Computed values

CaSr4Zn (P4/mmm) was studied in r2SCAN+SOC, where its density of states within about 0.4 eV of the Fermi level equals 1.058 states/eV per atom.
Within DFT (PBEsol), Ag substituting for In in Rh2PtIn (I4/mmm) (1 in 8) is found to have a density of states within about 0.4 eV of the Fermi level of 1.112 states/eV per atom.